Calculated properties

| crystal | symmetry | system | theory | result |
|---|---|---|---|---|
| Al₂Cu₂Se₃Te(001) | No. 5 | - | r²SCAN+rVV10 | surface energy per unit area 0.56 J m⁻² |
| BiGaO3 | Pcca | (010) surface | r²SCAN+rVV10 | surface energy per unit area 0.80 J m⁻² |
| Na2CaP4O12 | P4/nbm | - | r²SCAN | net magnetic moment μ 0.00 μB/atom |
| CN₄Si₂ | No. 5 | spin-restricted | r²SCAN | enthalpy of formation -0.78 eV/atom |
| OSc₃Zr | No. 123 | - | r²SCAN+rVV10 | B0 86 GPa |
| GeMg₂Rh | No. 194 | - | r²SCAN+rVV10 | net transport spin polarization along the majority-spin direction 0.00 %; r.m.s. velocity on the Fermi surface 8.51 10⁵ m/s; minimum directional plasma frequency 1.52 eV; ρλ 16.8 10⁻¹⁶ Ω m²; minimum ρλ over the transport axes 11.8 10⁻¹⁶ Ω m²; resistivity scaling figure of merit ρ0 × λ (worst axis) 108.6 10⁻¹⁶ Ω m² |
| Y6FeSi2S14 | P3 | - | r²SCAN | phonon mean free path at 50% cumulative lattice thermal conductivity at room temperature (BTE, r2SCAN) 15.4 nm; r2SCAN BTE 4ph share of heat-carrying phonon scattering at room temperature 9.0 % |
| B₄Co₄Gd | No. 137 | - | r²SCAN | largest atomic magnetic moment 6.95 Bohr magnetons; saturation magnetization 1.28 T; abs((N_↑ − N_↓)/(N_↑ + N_↓)) at EF 63 %; ferromagnetic stabilization energy relative to the lowest competing magnetic order 12 meV per magnetic atom |
| CaCd₂O₄Sr | No. 166 | - | an independent-particle absorption spectrum (r²SCAN, shifted to HSE06's gap) | theoretical optical absorption edge minus bandgap 0.47 eV; birefringence at 589 nm 0.035; refractive index at 589 nm 2.06 |
| CrSb₂Zr₅ | No. 140 | - | r²SCAN | mass per unit volume 7.21 g cm⁻³; ΔE vs. competing phases 33 meV per atom; cohesion energy 5.16 eV/atom; DOS at EF 0.75 per eV per atom |
| orthorhombic CaHfO₃(121) | - | - | r²SCAN | surface energy per unit area 1.48 J m⁻² |
| Rh₅Y(10-12) | No. 191 | - | r²SCAN | work function 4.29 eV |
| Fe₃Li₂O₈W | No. 5 | - | r²SCAN+U | volume per atom 11.0 Å³/atom |
| AlCo₃Ge₃Ni | No. 146 | - | r²SCAN | shear modulus 94 GPa; elastic modulus (E) 240 GPa |
| HgS₄SnTl₂ | No. 121 | - | r²SCAN+rVV10 | volume per atom 25.5 Å³/atom |
| CsAg5Te4 | P2/c | - | HSE | theoretical energy band gap 0.00 eV |